Task: estimate the transition-state theory on r2SCAN+rVV10 result for a single Ir adatom at an A step (with a square microfacet) of Cu(111) (remark: this method missed its lab check on barriers; the adatom is metastable, as it's lower once it enters or rearranges the surface).
Answer: hop-over (roll-over) step-descent rate per path at 25 °C 9.9e-09 s⁻¹, hop-over (roll-over) step-descent rate per path at 100 °C 0.00013 s⁻¹, hop-over (roll-over) step-descent rate per path at 250 °C 6.2 s⁻¹ and hop-over (roll-over) step-descent rate per path at 400 °C 2500 s⁻¹

Q: What does transition-state theory on PBEsol with r2SCAN+rVV10's prefactor give for a single Mo adatom at a close-packed step, with In in every second site of its edge, of Mo(110) (remark: the same calculation in r2SCAN+rVV10 missed its lab check on barriers; the adatom is metastable, as it's lower once it enters or rearranges the surface; the added element's arrangement is assumed)?
A: The hop-over (roll-over) step-descent rate per path at 25 °C is 1.6e-27 s⁻¹, the hop-over (roll-over) step-descent rate per path at 100 °C is 1.6e-19 s⁻¹, the hop-over (roll-over) step-descent rate per path at 250 °C is 2.1e-10 s⁻¹ and the hop-over (roll-over) step-descent rate per path at 400 °C is 2.3e-05 s⁻¹.